DFT results

Crystal & System & Functional & Remark & Result \\
\hline
an adatom of N on free-standing monolayer 1T-SnS2 & - & HSE06 & the same atoms are lower as another defect; such values missed their lab check & (+/0) level relative to the valence band maximum 0.97 eV; (+/0) level's depth below the conduction band minimum 1.55 eV; position of the +1/0 defect transition level relative to E$_{vac}$ -6.47 eV; (0/-) level relative to the valence band maximum 2.07 eV; (0/-) level's depth below the conduction band minimum 0.46 eV; position of the 0/-1 defect transition level relative to E$_{vac}$ -5.38 eV \\
gaseous NbO(OMe) & name: methoxooxoniobium & ωB97X-D3(BJ) & - & net atomic charge of niobium in the Hirshfeld scheme 0.65 e; Hirshfeld charge of the monatomic O ligand on the Nb center -0.44 e; Hirshfeld (stockholder) charge of coordinated methoxide -0.21 e; Hirshfeld spin density on Nb 1.94; net Hirshfeld spin population at the lone O ligand of the central Nb 0.01; Hirshfeld spin density on the methoxy group 0.05 \\
Ru(0001)-(2×2) with 0.25 ML of O in hcp sites & I atom (bonded to Ti) of intact adsorbed TiI4, at a coverage of 0.99/nm² & r2SCAN ΔSCF on r2SCAN+rVV10 geometries & not checked against measurements; partly dissociated, with a bond stretched by over 18%; at best metastable, as a reacted form is lower; a bond of the surface opens & core-level I 3d5/2 binding-energy shift (relative to I bonded to Ti in gaseous titanium tetraiodide, after adding the adsorbate-free surface's work function) -2.19 eV; initial-state part of the I 3d5/2 shift (relative to I bonded to Ti in gaseous titanium tetraiodide, after adding the adsorbate-free surface's work function) -0.39 eV; final-state (screening) part of the I 3d5/2 shift (relative to I bonded to Ti in gaseous titanium tetraiodide, after adding the adsorbate-free surface's work function) -1.80 eV \\
amorphous InGaZnO4 & Ga atom (bonded to 4 O at 1.78 to 1.90 Å), defect-free, quenched sample 8 & LAK on r2SCAN geometries & such values missed their lab check; a learned potential made the glass & NQCC C_Q for Ga-71 23.0 MHz \\
rutile TiO$_{2}$ & (111) film clamped to the lattice of SnO2, space group Cc, the ideal rutile cell's axes a ≤ b, single domain at 0 K and fixed strain & PBEsol & the same calculation in r2SCAN+rVV10 missed its lab check; the cell is polar, so this may be a frozen ferroelectric's response; undoped rutile TiO2 comes out much too soft & lowest principal static dielectric constant 32.5; median eigenvalue of the static permittivity tensor ε$_{s}$ 84.3; highest principal value of the static permittivity tensor 151 \\
α-cristobalite SiO2(101) with 4.9 single silanols per nm² & surface O atom (bonded to Si, and to Ta of the adsorbate; 0.3 Å below the adsorbate-free surface's top heavy atom) beside the adsorbed product of the step O-TaCl4* + SiH4 → O-TaHCl3* + SiH3Cl (earlier: TaCl5 binds at O-H and loses Cl as HCl), coverage 0.61 per nm² & r2SCAN ΔSCF on r2SCAN+rVV10 geometries & its lab check passed, but had no case like this; the product may have lower forms & E$_{B}$(O 1s) (adsorbate-free surface E$_{vac}$ = 0, calibrated to one experimental line) 537.65 eV; O 1s core-level shift with respect to the substrate line -0.32 eV; initial-state O 1s chemical shift referenced to the substrate signal 0.64 eV; core-hole screening contribution to the O 1s BE shift relative to the substrate signal -0.96 eV \\
gas-phase reaction Ta(OMe)5 + SiH4 → TaH(OMe)4 + SiH3(OMe) & - & ωB97M-V//PBE0-D3(BJ) & not checked against measurements & ΔH$_{rxn}$ at 298 K 43.7 kJ mol⁻¹; Gibbs energy change on reaction at 298 K and 1 bar 35 kJ mol⁻¹; Gibbs energy change on reaction at 500 K and 1 bar 29 kJ mol⁻¹; Gibbs energy change on reaction at 700 K and 1 bar 24 kJ mol⁻¹ \\
CH3CH2CH3 adsorbed on Si-terminated Mo5Si3(110) & - & detailed balance with unit sticking on optB88-vdW//rev-vdW-DF2 & the same calculation in rev-vdW-DF2 missed its lab check on binding energies & log10 k$_{des}$(200 °C) in s⁻¹ 11.0; log10 k$_{des}$(300 °C) in s⁻¹ 11.6; log10 k$_{des}$(400 °C) in s⁻¹ 12.0 \\
reaction tmm* → CH2C(CH)CH2* + H* on Mo(111) & tmm: trimethylenemethane & harmonic transition-state theory on r2SCAN+rVV10//rev-vdW-DF2 & the same calculation in rev-vdW-DF2 missed its lab check on barriers & log10 of the rate constant of the forward reaction in s⁻¹ at 200 °C 4.4; log10 of the rate constant of the forward reaction in s⁻¹ at 300 °C 5.9; log10 of the rate constant of the forward reaction in s⁻¹ at 400 °C 6.9; log10 of the reverse reaction rate per site in s⁻¹ at unit coverages and 300 °C 4.7 \\
aqueous conversion of [ZnCl2(H2O)2] (tetrahedral, singlet) to [ZnCl2(H2O)3] (trigonal bipyramidal, singlet) & any H2O consumed or released counted as liquid water & ωB97M-V/SMD//B3LYP-D4 with no outer waters & not checked against measurements & Gibbs energy change under standard-state conditions at 25 °C 2.5 kJ mol⁻¹ \\
H$_{2}$ adsorbed on the Si-terminated TaSi$_{2}$(10-12) surface & - & r2SCAN+rVV10//rev-vdW-DF2 & the same calculation in rev-vdW-DF2 missed its lab check & surface binding energy of the adsorbate, E$_{b}$ (negative if bound) -0.05 eV \\
substrate-free film comprising 5 (111) cation planes of the cubic ZrO$_{2}$ crystal (P-43m) & pristine surface, fixed symmetry & r2SCAN+rVV10 & not checked against measurements; keeps its phase only while its symmetry is held & d_1,2 (cation layers numbered from the higher-E$_{vac}$ surface) 2.898 Å; d_2,3 (cation layers numbered from the higher-E$_{vac}$ surface) 2.948 Å; d_3,4 (cation layers numbered from the higher-E$_{vac}$ surface) 2.947 Å; d_4,5 (cation layers numbered from the higher-E$_{vac}$ surface) 2.898 Å \\